First-principles data

Crystal, Space group, Case, Method, Result
MnAl2, P4/mmm, on the lattice of MnGa2, r2SCAN+SOC, "near-Fermi-level density of states (DOS, window half-width ≈ 0.2 eV) 0.440 states/eV per atom; maximum local spin moment 2.243 μB; highest atom-resolved orbital moment mL in absolute value 0.004 μB"
ZnGd₃O, R3̄m, -, SevenNet-0 (machine-learned potential), atomic volume 21.9 Å³ per atom